Compound & Case & Functional & Remark & ⁶⁷Zn quadrupole coupling constant (C_Q) [MHz] \\
\hline
a-In–Ga–Zn–O with cation ratio In:Ga:Zn = 1:3:6 & Zn atom (bonded to 4 O; to 5 O without the defect; 2.68 Å from the defect) at an O vacancy holding two H (charge 0; as two H on metals; the missing O was bonded to 1 Ga and 3 Zn; nearest metals Ga at 1.6 Å, Zn at 2.1 Å, Zn at 2.2 Å, Zn at 2.7 Å and Zn at 3.4 Å) & LAK on r2SCAN geometries & such values missed their lab check; a learned potential made the glass & 17.3 \\